DFT results

| Compound | Space group | Case | Method | Remark | Result | measured |
|---|---|---|---|---|---|---|
| Zr$_{3}$Nb$_{2}$Sn$_{3}$B | #193 | - | PBEsol, Reuss's bound at 300 K | - | Reuss lower bound on the bulk modulus at T = 300 K from GGA-PBEsol 141.3 GPa | - |
| LiBr$_{3}$·H$_{2}$O | #8 | - | r2SCAN+rVV10 | - | minimum optical phonon frequency at q = 0 41 cm-1; maximum phonon frequency ω$_{max}$ at Γ (with NAC) 3740 cm-1 | - |
| CsY$_{3}$Zn$_{4}$Te$_{2}$ | #166 | - | r2SCAN | - | density 5.50 g/cm3; formation energy ΔE$_{cp}$ relative to the most competing phases 37 meV atom⁻¹; cohesive energy per atom 3.25 eV atom⁻¹; D(E$_{F}$) 0.37 per eV per atom | - |
| PON | Pmmn | - | HSE06 | - | calculated smallest valence-to-conduction band separation at the same k-point 4.38 eV | - |
| PbS | Cmcm | - | PBEsol | - | electronic dielectric constant 15.55; minimum optical phonon frequency at q = 0 30 cm-1; maximum phonon frequency ω$_{max}$ at Γ (with NAC) 252 cm-1 | PbS (phase not stated): electronic permittivity = 17.2 (optical frequency) |
| Be2Ga2O5 | P21 | - | r2SCAN | - | magnetization M 0.00 μB/atom | - |
| LiAlGe | #129 | wavelength: 250, thickness: 10 | PBEsol, for the best-conducting or the mean polarisation | above a zero of ε1 at 0.64 eV that is too damped to count | E$_{pl}$ of the lowest plasmon mode (best-conducting or average polarization) 14.15 eV | - |
| NaIrSeS | #156 | temperature: 300 | Boltzmann equation in PBEsol | - | directionally averaged lattice thermal conductivity κ$_{l}$ at 300 K from the phonon BTE with PBEsol force constants 10.75 W/m-K | - |
| CaMg2TeO6 | R3 | - | r2SCAN | - | highest piezoelectric coupling k² for thickness-longitudinal vibration 8.8 %; largest d$_{33}$ over all crystal orientations 8.0 pC/N; maximum longitudinal piezoelectric stress coefficient 1.34 C/m2; max. clamped-film piezoelectric constant e31,f 0.47 C/m2; highest longitudinal piezoelectric g constant 72.9 mV m/N; maximum piezoelectric energy-harvesting FOM (e$_{31}$,f)²/(ε_0ε_r) 2.6 GPa | - |
| K3Cu2AuAs2 | C2/m | - | r2SCAN+rVV10 | - | heat of formation -0.45 eV atom⁻¹ | - |
| Ge$_{2}$SbSeBr$_{2}$ | #164 | - | a calculation of effective masses (r2SCAN on HSE06+D3's structure, without spin-orbit coupling) | - | average hole effective mass 0.37 m0; electron DOS mass 0.27 m0; effective electron mass m$_{n}$* in the direction of lowest mass 0.22 m0; electron effective mass in the heaviest direction 0.68 m0; interband spacing to the next-higher band at the electron band edge 0.27 eV; hole density-of-states effective mass 0.92 m0 | - |
| CaBiI | #11 | wavelength: 633, thickness: 10 | r2SCAN | - | smallest principal value of ħω_p 0.32 eV; principal plasma energy ratio ħω_p,mid/ħω_p,max 0.52; 633 nm reflectivity 61 %; localised surface plasmon Q factor (−ε$_{1}$/ε$_{2}$) for 633 nm light 0.47; color coordinate L* 74; redness (a*) 9 | - |